Simulation summary

Mg2Cd2HgTe5 (Imm2), (100) surface, 9.2 Å film by PBEsol → surface energy per unit area 0.28 J/m^2
Co3PtNi2 (C2/m, monoclinic) by PBEsol+DMFT → maximum PM-phase persistent d-shell moment 1.278 μ_B, instantaneous d-shell moment (maximum over sites) 1.773 μ_B, quasi-particle mass in units of the bare band mass 2.906
GaBNP, Ge_{Ga} center in a sheet, 1 out of 8 by PET-OMat-S+D3(BJ) (machine-learned potential) → substitution energy 1.23 eV
Sr3CoC3N3 (P63/m, hexagonal) by PBEsol → harmonic average of the effective mass of holes over crystal directions 2.848 m₀
V6AlSn (Pm-3, cubic), Ge_{Al} center, 1 out of 4 by r2SCAN → spin polarization ratio near the Fermi energy -23.17 %, total spin moment ms of the cell 9.346 μ_B, maximum atom-resolved spin moment 0.336 μ_B
epsilon-Co3N by LDA+U → DOS within ~0.4 eV of EF 0.432 states/eV per atom, spin polarization ratio near the Fermi energy 12.61 %, maximum atom-resolved spin moment 1.532 μ_B
Ga3Al5As8 (Pm, monoclinic), As_{Ga}[0] center (site 2 of 3), supercell size: 64 atoms by LDA → calculated widest band gap in the vicinity of the Fermi level 0.408 eV, calculated gap between the highest occupied and lowest unoccupied levels 0.408 eV
Ga4Al4N7P (Pm, monoclinic), Pb_{Al} center (site 1 of 4), 1 out of 8 by r2SCAN+SOC (remark: doubtful: it includes the strain energy of another functional's geometry) → substitution energy 5.72 eV
CsK2InBr4 (I4/mmm, tetragonal) by LDA (remark: doubtful: it includes the strain energy of another functional's geometry) → ΔEf -1.64 eV per atom
RhNi3Ag2 (P1, triclinic) by HSE12s (remark: doubtful: the cells may differ in a second way, such as a distortion that only some of them made, so their differences needn't come from the stated change) → DOS within ~0.4 eV of EF 0.253 states/eV per atom, spin polarization ratio near the Fermi energy -13.79 %, maximum atom-resolved spin moment 1.059 μ_B
(11-20)-oriented VCoSi surface (P63mc, hexagonal), thickness t = 5.8 Å by optB88-vdW → calculated band gap Eg 0.00 eV
(11-20)-oriented Nb2CN surface (P63/mmc, hexagonal), thickness t = 7.8 Å by r2SCAN → DOS within ~0.2 eV of EF 0.513 states/eV per atom
TiCo2Se3 (P21/m), sheet, 2 layers by rVV10 → cleaving energy 0.48 J/m^2
ScMn2Ga4 (I4/mmm) by PBEsol+DMFT → maximum PM-phase persistent d-shell moment 1.998 μ_B, instantaneous d-shell moment (maximum over sites) 2.690 μ_B
MgCd2Cl6 (C2/m), sheet, 2 layers by SevenNet-l3i5+D3(BJ) (machine-learned potential) → cleaving energy 0.19 J/m^2
Rb6In5GeAs6 (P1), far pair by r2SCAN → calculated gap between the highest occupied and lowest unoccupied levels 0.000 eV